DFT results

Formula, Symmetry, System, Theory, Remark, Maximum zone-center phonon frequency (no LO-TO splitting) [cm-1]
YGa2, P6/mmm, -, MACE-MPA-0 (machine-learned potential), without LO-TO splitting, 256
palladium nickel silicide (PdNiSi₂), No. 99, P = 3 GPa, PET-MAD-S 1.6 (machine-learned potential), without LO-TO splitting, 406
zirconium tin sulfide (ZrSn₃S₈), No. 166, +0.75% (0001) biaxial strain, DFT-r2SCAN, without LO-TO splitting, 331
niobium sulfide (NbS₂), -, 2D sheet, revPBE, without LO-TO splitting, 373
strontium magnesium selenide (SrMgSe₂), No. 166, +0.75% (0001) biaxial strain, DFT-PBEsol, without LO-TO splitting, 249
CsCl-type ScRu, -, "+3% equibiaxial strain in (111), other strain components zero", DFT-PBEsol, without LO-TO splitting, 206
platinum phosphide (Pt₂P), No. 225, -, DFT-PBEsol, without LO-TO splitting, 246
B5N4P, R3m, -, PET-MAD-S 1.6 (machine-learned potential), without LO-TO splitting, 1187